compound & symmetry & case & method & remark & result \\
\hline
Co5RuGe2Si & Amm2 & - & HSE & doubtful: it relaxed to a cell whose proportions differ from the given one's by over 8% & density of states within about 0.4 eV of the Fermi level 0.195 states/eV per atom; spin polarisation near the Fermi level -2.59 %; largest spin moment on one atom 1.848 μB; energy of mixing from Ru6Ge2Si and Co6Ge2Si in the P-62m structure -137.3 meV/atom \\
Bi1 Pd2 Sr1 & R$\bar{3}$m & $\mathrm{Pd_{i}}^{0}$ defect, 32-atom cell & HSE & - & density of states within about 0.4 eV of the Fermi level 0.345 states/eV per atom \\
VSnSe4 & P2/m & - & r²SCAN+rVV10 & - & density of states within about 0.4 eV of the Fermi level 0.522 states/eV per atom; spin polarisation near the Fermi level 58.38 %; largest spin moment on one atom 1.469 μB \\
Sr2AgCu3P4 & P-4m2 & neutral Cu-on-P antisite (site 1 of 3), 30-atom cell & HSE12s & - & density of states within about 0.4 eV of the Fermi level 0.255 states/eV per atom \\
C1 Hf6 N6 V1 & I4/mmm & - & DFT-LDA & - & density of states within about 0.4 eV of the Fermi level 0.387 states/eV per atom \\
TiMoSiGe & Pmm2 & Al substituting for Ge, 1 in 8 & HSEsol & - & density of states within about 0.4 eV of the Fermi level 0.409 states/eV per atom \\
Ag5 Au2 Pd1 & Pbam & $\mathrm{V_{Au}}^{0}$ defect, 32-atom cell & HSE & - & density of states within about 0.4 eV of the Fermi level 0.237 states/eV per atom \\
Mo5 Nb1 W4 & P4/mmm & $\mathrm{Mo_{Nb}}^{0}$ defect, 40-atom cell & r²SCAN+SOC & - & density of states within about 0.4 eV of the Fermi level 0.487 states/eV per atom \\
Ca1 In2 La1 Ni4 & Pmm2 & $\mathrm{La_{In}}^{0}$ defect (site 1 of 2), 32-atom cell & r²SCAN & - & density of states within about 0.4 eV of the Fermi level 0.703 states/eV per atom \\
SrPt2GaAl & I-4m2 & Ir substituting for Pt, 1 in 10 & HISS & - & density of states within about 0.4 eV of the Fermi level 0.365 states/eV per atom \\
Y6NiSb2 & P-62m & neutral Y vacancy (11-fold site), 27-atom cell & GGA-PBEsol & doubtful: the average over energy may be far from the value at the Fermi level itself, and can even change the other way & density of states within about 0.4 eV of the Fermi level 1.171 states/eV per atom \\
Zr2PtNiGe4 & Pm & neutral Pt-on-Ni antisite, 32-atom cell & GGA-PBEsol & - & density of states within about 0.4 eV of the Fermi level 0.457 states/eV per atom \\
La3 Rh8 Sr1 & R3m & $\mathrm{V_{Rh}}^{0}$ defect (site 4 of 4), 36-atom cell & GAM & - & density of states within about 0.4 eV of the Fermi level 0.811 states/eV per atom \\
As1 Sc1 Sr1 & I4/mmm & - & r²SCAN+SOC & - & density of states within about 0.4 eV of the Fermi level 0.976 states/eV per atom \\
C1 N6 Nb4 Ta3 & I4mm & - & MS-PBEl & - & density of states within about 0.4 eV of the Fermi level 0.406 states/eV per atom \\
Cu1 S8 W2 Zn1 & C2 & - & rev-vdW-DF2 & - & density of states within about 0.4 eV of the Fermi level 0.351 states/eV per atom; energy of mixing from ZnWS4 and CuWS4 in the C2/c structure 5.719 meV/atom \\
Al6 Y1 & P4/nbm & $\mathrm{O_{i}}^{0}$ defect, 28-atom cell & vdW-DF-C09 & - & density of states within about 0.4 eV of the Fermi level 0.280 states/eV per atom \\
TiNbRu6 & P4/mmm & - & r²SCAN & - & density of states within about 0.4 eV of the Fermi level 1.126 states/eV per atom \\
Bi1 O12 Sc6 & R$\bar{3}$ & - & r²SCAN & - & density of states within about 0.4 eV of the Fermi level 0.577 states/eV per atom \\
Al1 Ga3 Pd4 Sr2 & P$\bar{4}$m2 & - & MS-B86bl & - & density of states within about 0.4 eV of the Fermi level 0.511 states/eV per atom \\
MgPt6Al & P4/mmm & neutral Mg-on-Pt antisite (next to 4 Al and 8 Pt), 32-atom cell & MS-PBEl & - & density of states within about 0.4 eV of the Fermi level 0.605 states/eV per atom \\
Ir5 Mg1 Mo4 & P4/mmm & - & TM & doubtful & density of states within about 0.4 eV of the Fermi level 0.653 states/eV per atom \\
Se1 Te7 Ti1 Zr3 & P3m1 & $\mathrm{V_{Te}}^{0}$ defect (site 4 of 7), 36-atom cell & r²SCAN+D3(BJ) & - & density of states within about 0.4 eV of the Fermi level 0.493 states/eV per atom \\
C7 Hf4 Nb2 Ti1 & Imm2 & $\mathrm{Ta_{Nb}}$ defect (site 1 of 2), 1 in 4 & r²SCAN+SOC & - & density of states within about 0.4 eV of the Fermi level 0.230 states/eV per atom \\
ScFe2CP & Cmcm & Ti substituting for Sc, 1 in 6 & r²SCAN & - & density of states within about 0.4 eV of the Fermi level 0.532 states/eV per atom \\
ordered Zr$_{0.375}$Ti$_{0.625}$Si & Pm & $\mathrm{Ag_{Ti}}$ defect (site 5 of 5), 10% Ag & GGA-PBEsol & - & density of states within about 0.4 eV of the Fermi level 0.438 states/eV per atom \\
Mn1 Ru1 Si1 Ti1 & F$\bar{4}$3m & - & r²SCAN-L & - & density of states within about 0.4 eV of the Fermi level 0.740 states/eV per atom; spin polarisation near the Fermi level -75.70 %; largest spin moment on one atom 1.028 μB \\
Ba1 P2 Pt2 Y1 & P$\bar{3}$m1 & $\mathrm{V_{Y}}^{0}$ defect, 24-atom cell & HSE & - & density of states within about 0.4 eV of the Fermi level 0.382 states/eV per atom \\
C7 Ta6 V1 & R$\bar{3}$m & $\mathrm{W_{Ta}}$ defect (site 1 of 3), 16.7% W & SCAN & - & density of states within about 0.4 eV of the Fermi level 0.364 states/eV per atom \\
Ba3Au4In2 & C2/m & - & TM & - & density of states within about 0.4 eV of the Fermi level 0.627 states/eV per atom \\
Mo1 Ni2 Ru2 & I4mm & - & r²SCAN-L & - & density of states within about 0.4 eV of the Fermi level 1.259 states/eV per atom \\
C15 Bi$_2$Rb & - & potassium substituting for rubidium, dopant: K, 25% & AM05 & doubtful: the k-mesh, or the interpolation on it, may be too coarse & density of states within about 0.4 eV of the Fermi level 0.547 states/eV per atom \\